Calculated properties

| formula | space group | system | theory | result |
|---|---|---|---|---|
| Mg₅Zn₄ | I4/mmm | (100) surface plane, 8.7 Å thick | HSEsol | calculated VBM–CBM gap 0.00 eV |
| Hg₃Pb₃S₅Se | Cm | - | PBEsol | ΔE_f -0.27 eV per atom |
| AlSi₂Zr₂ | P1̄ | - | r2SCAN+SOC | density of electronic states g(E) within roughly 0.4 eV on either side of the Fermi level 0.418 states/eV per atom |
| Mo₅Nb₅Si₆ | P1 | - | BEEF-vdW | density of electronic states g(E) within roughly 0.4 eV on either side of the Fermi level 0.593 states/eV per atom |